HSE06 on r2SCAN geometries run on a-InZnO (In:Zn = 1:2), Zn atom (bonded to 4 O; 3.00 Å from the defect) at an O vacancy with two H 4.1 and 4.2 Å away (charge 0; as two H on metals; the missing O was bonded to 4 In; the metals nearest to the vacant site are In at 2.3 Å, In at 2.6 Å, In at 2.6 Å, In at 2.8 Å and Zn at 3.0 Å) (remark: such values missed their lab check; a learned potential made the glass) finished: electric quadrupole interaction constant C_Q(⁶⁷Zn) = 17.5 MHz
ωB97M-V//ωB97X-D3(BJ) run on the gas-phase abstraction Mo(PhEt)2 + CH3 → Mo(cyclo[C(CH2CH2)CHCHCHCHCH])(PhEt) + CH4, PhEt: ethylbenzene (remark: this method missed its lab check on activation energies) finished: Δ‡H at 298 K (doublet PES, referenced to separated reactants) = 54.1 kJ/mol
RPBE//r2SCAN+rVV10 run on bare monoclinic WO3(001), ligand transfer O* + Hacac → O-H* + acac*, which hands acac to a top W atom (originally bonded to 5 O), 1.08 nm² cell (remark: not checked against measurements; its electronic state is in doubt; other bonds change too) finished: reaction energy referenced to the separated reactants = 4.08 eV
HSE06 on r2SCAN geometries run on a-InGaO (In:Ga = 1:1), O atom (of a hydroxyl; neighbours Ga at 1.88 Å (which has 4 O), In at 2.12 Å (6 O); H at 0.994 Å; 0.99 Å from the defect) at interstitial H (charge +1; as a hydroxyl; nearest metals Ga at 2.5 Å, In at 2.7 Å, In at 2.7 Å, Ga at 2.8 Å and In at 3.1 Å) (remark: such values missed their lab check; a learned potential made the glass) finished: oxygen-17 quadrupolar coupling C_Q = 6.05 MHz, electric-field-gradient (EFG) asymmetry η = 0.73